Calculated properties

P substituting for O (2-fold site) in PdHgRh2O6 [Cmmm] (1 in 18) was studied in HSE06, where its substitutional energy equals 1.84 eV.

A neutral Si vacancy in BaCaGa2Si2 [P63/mmc] (36-atom cell) was studied in rev-vdW-DF2, where its mean density of states in a window of roughly ±0.4 eV centred on EF equals 0.432 states/eV per atom.

Within mTASK, UV2O6 [C2/m, monoclinic] (remark: doubtful) is found to have a mean density of states in a window of roughly ±0.4 eV centred on EF of 0.319 states/eV per atom and a DOS spin polarization near EF of 100 %.

Hf substituting for Ba (site 1 of 3) in hexagonal perovskite Ba5Ta4O15 (1/5 substitution) was studied in r2SCAN, where its lattice parameter a equals 5.761 angstrom, its lattice parameter c equals 12.02 angstrom and its volume change per atom equals -0.319 %.

Within r2SCAN+rVV10, the (100) surface of YCoSi [P4/nmm] (5.9 Å film) is found to have an electron work function of 3.40 eV.

A (110)-oriented surface of Y2RhPd [Fm-3m, cubic] (9.7 Å thick) was studied in r2SCAN+SOC, where its electron work function equals 3.40 eV.

Within GW (G0W0 from r2SCAN), KReO4 [C2/c, monoclinic] is found to have a calculated maximum gap around the Fermi energy of 7.078 eV and a calculated gap between the highest occupied and lowest unoccupied levels of 7.078 eV.

Within HSE06, the (10-10) surface of Zr2Ni4InGa [P-3m1] (3.6 Å film) is found to have a mean density of states in a window of roughly ±0.2 eV centred on EF of 0.712 states/eV per atom.

Pd5Te2 [C2/m, monoclinic] was studied in PBEsol, where its mean density of states in a window of roughly ±0.4 eV centred on EF equals 0.541 states/eV per atom.

A neutral missing Sc atom in YSc2Hf3N6 [C2/m, monoclinic] (36-atom supercell, referenced to the pure elements) was studied in PBEsol (remark: doubtful), where its formation energy equals 4.06 eV.

The (110) surface of AgAuPdSn [F-43m] (13.8 Å film) was studied in r2SCAN+rVV10, where its electron work function equals 4.61 eV.

A (110)-oriented surface of CuBiSF2 [Cmcm, orthorhombic] (7.3 Å thick) was studied in PBEsol, where its calculated smallest direct gap equals 2.206 eV.